First-principles data

Q: What does MACE-MPA-0 (machine-learned potential) give for δ-Ni2Al3 (+1.5% shear strain between [0001] and [11-20])?
A: The energy relative to the unstrained cell is 0.858 meV/atom and the shear stress is 1.321 GPa.

Task: estimate the r²SCAN result for monoclinic Hg5MgSe2Te4 (Cm) (at 2 GPa).
Answer: lattice constant a 14.82 Å, lattice constant b 4.491 Å, lattice constant c 12.58 Å, density 7.420 g/cm³, mean distance to the nearest neighbour 2.694 Å and mean distance from the Mg site to its 4 nearest neighbours 2.682 Å

Task: estimate the SevenNet-l3i5 (machine-learned potential) result for cubic AlPdPtMg (F-43m).
Answer: elastic constant C11 128.2 GPa, elastic constant C12 152.2 GPa and elastic constant C44 46.40 GPa

Task: estimate the MS2 result for tetragonal Al2GaP2Sb (I-4m2).
Answer: calculated band gap 1.3 eV

Q: What does r2SCAN+D3(BJ)-ATM give for AlF3 (Pm-3m)?
A: The mean electronic relative permittivity is 1.854, the long-wavelength refractive index (mean over directions) is 1.361 and the birefringence (extraordinary less ordinary index) is 0.000.
In experiments on AlF3 (R-3c), the refractive index is 1.376.

Task: estimate the TM result for Hg4S2SeTe (C2/m) (on the lattice of Pb4S2SeTe) (remark: doubtful: a control may not isolate what it is meant to, or may not be quite as described).
Answer: density of states within about 0.2 eV of the Fermi level 0.272 states/eV per atom

Task: estimate the MS-B86bl result for Ti2SiC (P4/mmm) (remark: doubtful: the cell and its end members may not have kept one structure).
Answer: energy of mixing from TiC and TiSi in the Fm-3m structure 438.6 meV/atom

Task: estimate the PET-MAD-S 1.6 (machine-learned potential) result for orthorhombic ZnIr3 (Cmmm).
Answer: lowest optical phonon at the zone centre (negative if imaginary) 47.40 cm⁻¹

Task: estimate the r²SCAN result for TaAuPtNi (I-4m2) (on the lattice of TaIrPtNi).
Answer: resistivity times mean free path, ρλ (mean over directions) 14.66 10⁻¹⁶ Ω m², resistivity times mean free path, ρλ (in the basal plane) 14.65 10⁻¹⁶ Ω m² and resistivity times mean free path, ρλ (along c) 14.66 10⁻¹⁶ Ω m²

Q: What does r²SCAN give for tetragonal SnZr2Al (I4/mmm)?
A: The resistivity times mean free path, ρλ (in the basal plane) is 10.59 10⁻¹⁶ Ω m² and the resistivity times mean free path, ρλ (along c) is 14.60 10⁻¹⁶ Ω m².

Q: What does r2SCAN+D3(BJ)-ATM give for n = 2 Ruddlesden–Popper Ti2Sr3O7 (-0.8% biaxial strain in the (001) plane)?
A: The calculated smallest direct gap is 2.663 eV.

Q: What does GGA-PBEsol give for orthorhombic Cd7S4Te3 (Imm2)?
A: The highest zone-centre vibration of the computed cell is 281.5 cm⁻¹.